Simulation summary

compound, system, theory, remark, "min E_centroid across 36 sites for O K-edge XAS (528–548 eV, 1 eV broadening, calibrated on the measured ZnO peak) [eV]", "O K-edge absorption centroid (528–548 eV, 1 eV broadening, calibrated to the measured ZnO peak, maximum over 36 sites) [eV]", 1σ width of the distribution of O K-edge spectral centroids over 36 absorbing sites [eV], "spectral centroid Ec of the O K-edge absorption over 528–548 eV at 1 eV broadening, calibrated using the measured ZnO peak and averaged over the 5 sites with 1 Ga + 1 Zn coordination [eV]", "site-averaged O K-edge XANES centroid for O coordinated by 2 In (4 sites, range 528–548 eV, broadening 1 eV, aligned to the experimental ZnO peak) [eV]", "spectral centroid Ec of the O K-edge absorption over 528–548 eV at 1 eV broadening, calibrated using the measured ZnO peak and averaged over the 6 sites with 2 In + 1 Zn coordination [eV]"
low-density amorphous structure of InGaZnO4 at 5.24 grams per cubic centimetre, hydroxyl's O at interstitial H (charge +1), r2SCAN with half a core hole, such values missed their lab check; a learned potential made the glass; some sites aren't minima in HSE06; some sites include a lasting rearrangement of the glass, 539.51, 540.71, 0.27, 540.20, 539.91, 539.73